crystal	symmetry	functional	result
Ca4EuO(BO3)3	Cm	r2SCAN	magnetisation 0.31 T
Cu₂GdO₂ScSe₂	P4mm, no. 99	r2SCAN	distance to the next valence band of its spin 0.00 eV
SnBr4	P21/c	r²SCAN+rVV10	mean Bader charge (Sn) 1.73 e; mean Bader charge (Br) -0.43 e
Co₄MnSi₂V	R-3m, no. 166	r2SCAN	reflectance (450 nm) 57 %; reflectance (550 nm) 47 %; reflectance (633 nm) 44 %; reflectance (650 nm) 45 %